According to r²SCAN, Ni2CuP2 in Cmcm has a G of 49 GPa and an E-modulus of 133 GPa.

At the r²SCAN level, Hf₄Sc₁₈Zn₄₁ in #143 shows a G of 60 GPa and an E-modulus of 147 GPa.

At the r²SCAN+rVV10 level, As₇In₂₃MnSe₂₄Te in #8 shows a G of 16 GPa and an E-modulus of 41 GPa.

At the r²SCAN+rVV10 level, Ga₂GeSiTe₂ in #160 shows a G of 24 GPa and an E-modulus of 58 GPa.

At the r²SCAN level, B₆Mg₄O₁₃ in #217 shows a G of 93 GPa and an E-modulus of 238 GPa.

According to r²SCAN, Bi₁₂O₂₄RuSnY₂ in #148 has a G of 29 GPa and an E-modulus of 75 GPa.

According to r²SCAN, As₂O₆Sn in #162 has a G of 58 GPa and an E-modulus of 150 GPa.

At the r²SCAN+rVV10 level, Al4Ge9SiO26 in P-1 shows a G of 150 GPa and an E-modulus of 378 GPa.

According to r²SCAN, B₂O₃ in #60 has a G of 171 GPa and an E-modulus of 380 GPa. Experimentally, B2O3 (amorphous) has a shear modulus of 7 GPa and a Young's modulus of 17 GPa.

At the r²SCAN+U level, Sc7W3O20 in P21212 shows a G of 72 GPa and an E-modulus of 192 GPa.

According to r²SCAN, Ir32ZnAl31 in R3m has a G of 124 GPa and an E-modulus of 318 GPa.

At the r²SCAN level, O₆Ta₂Zn in #162 shows a G of 57 GPa and an E-modulus of 153 GPa.